Calculated properties

[MACE-MPA-0 (machine-learned potential)] LaCu7O12 (Im-3), V_O⁰, 40-atom supercell, referenced to the pure elements: formation energy = 0.96 eV
[r²SCAN] Mg2Pd5Ag4Au (Cm): mean interatomic distance between gold and its 12 nearest neighbouring atoms = 2.843 angstrom, mean interatomic distance between silver and its 12 nearest neighbouring atoms = 2.837 angstrom